{"formula": "Cd3Hg2S4Se(100) surface", "sg": "I-4m2, no. 119", "case": "6.3 Å thin film", "xc": "HSE06 hybrid DFT", "specific surface energy [J m-2]": 0.34}
{"formula": "La2Ir4GeAs3", "sg": "P-4m2, no. 115", "xc": "r2SCAN meta-GGA", "near-Fermi-level density of states (DOS, window half-width ≈ 0.4 eV) [states/eV per atom]": 0.502}
{"formula": "CsIBr2", "sg": "R-3m", "case": "(11-20) surface, 16.1 Å film", "xc": "WC", "electron affinity (EA) [eV]": 3.99}
{"formula": "MoPd2", "sg": "R-3m", "case": "(0001) surface, 20.2 Å film", "xc": "LDA (VWN)", "remark": "doubtful: it includes the strain energy of another functional's geometry", "specific surface energy [J m-2]": 1.52}
{"formula": "magnesium sesquicarbide", "sg": "P2_1/c, no. 14", "case": "chlorine on the carbon site (2-fold site), substitution level 1/18", "xc": "MGGAC", "net spin magnetisation per cell [Bohr magnetons]": 1, "maximum spin magnetic moment on a single atom [Bohr magnetons]": 0.171}
{"formula": "Rh8Pd", "sg": "I4/mmm, no. 139", "xc": "r2SCAN+D3(BJ)", "near-Fermi-level density of states (DOS, window half-width ≈ 0.4 eV) [states/eV per atom]": 1.412}
{"formula": "Ag8In3", "sg": "C2/m", "xc": "HSE06 hybrid DFT", "near-Fermi-level density of states (DOS, window half-width ≈ 0.4 eV) [states/eV per atom]": 0.238}
{"formula": "Hg2Zn2S3Se", "sg": "Cm", "xc": "TM", "calculated bandgap energy [eV]": 0.55}